Formula & Space group & Case & Functional & Remark & Result \\
\hline
Ni3Sn & No. 59 & (100)-oriented surface, 6.3 Å thick film & LDA & doubtful & density of states within about 0.2 eV of the Fermi energy 1.129 states/eV per atom \\
GeSb2SeTe3 & No. 160 & free-standing 2D crystal, layer number N = 1 & r2SCAN+rVV10 & doubtful & IP 5.36 eV \\
YSi2NbO8 & No. 82 & P dopant on an O site (PO) (site 1 of 2), 1-in-16 replacement & PBEsol & - & energy of substitution 6.70 eV \\
WGeSi & No. 107 & (110)-oriented surface, 4.6 Å thick film & PW91 & - & density of states within about 0.2 eV of the Fermi energy 0.879 states/eV per atom \\
Si2CGe & No. 31 & (100)-oriented surface, 8.6 Å thick film & PBEsol & - & IP 4.74 eV \\
In4AlAs5 & No. 8 & (010)-oriented surface, 4.3 Å thick film & PBE & - & ⟨d_NN⟩ 2.549 Å; distance between the top and bottom atomic planes of the slab 2.913 Å; shortest interatomic distance 2.426 Å \\
ZrPtS2Se2 & No. 6 & free-standing 2D crystal, 2L & GLLB-SC & - & theoretical energy gap 0.71 eV \\
Ni6MoSi6 & No. 191 & (10-11)-oriented surface, 7.4 Å thick film & PBE & - & theoretical energy gap 0.00 eV \\
W2TiVO8 & Cmmm & - & PBE & doubtful; without LO-TO splitting & top zone-centre optical mode 742 cm⁻¹ \\
4H-silicon carbide & No. 186 & (10-10)-oriented surface, 8.0 Å film with H-terminated surfaces & PBEsol & - & electron affinity (EA) 2.38 eV \\
PtGe2 & - & (100) film, about 12 Å thick, with Al for the outermost Ge & PBE & - & density of states within about 0.2 eV of the Fermi energy 0.527 states/eV per atom \\
B2 TiRu & - & (110)-oriented surface, 13.1 Å thick film & PBE & - & WF 4.44 eV \\